First-principles data

According to r2SCAN on HSE06 geometries, Au_C in diamond (C) (charge +1, spin 1, about C3v symmetry, nucleus: C with 4 C at 1.54 to 1.57 Å, 2.95 Å from the atom with the most spin, mean of 3 alike) (remark: in a test radical the isotropic part was over 25% off the all-electron value) has a ¹³C isotropic hyperfine parameter a_iso of 7.92 MHz and a b(¹³C) (where A∥ = a + 2b) of -0.57 MHz.
According to r2SCAN on HSE06 geometries, Co_Si in 3C-SiC (space group No. 216) (3C polytype, charge -2, spin 3/2, about Td symmetry, nucleus: C with 4 Si at 1.87 to 1.90 Å, 4.77 Å from the atom with the most spin, mean of 12 alike) (remark: in a test radical the isotropic part was over 25% off the all-electron value) has a ¹³C isotropic hyperfine parameter a_iso of 4.63 MHz and a b(¹³C) (where A∥ = a + 2b) of 0.43 MHz.